Formula	Case	Functional	Remark	log10 of the frequency factor for reaction of the adsorbed molecule in s⁻¹ at 400 °C	log10(k/s⁻¹) from the adsorbed state at 400 °C
a-SiO2 slab with 4.1 surface OH per nm²	reaction WF6 → WF5* + F* at a full inhibitor layer of acetic acid (bound by AcOH + OH* → C2H3O2* + H2O; 3.4 per nm²), 1.45 nm² slab cell, gas phase at 10 Pa	transition-state theory on r²SCAN+rVV10	not checked against measurements; one patch of a glass that a learned potential made; the slab has a lower form; with estimated vibrations	10.6	3.4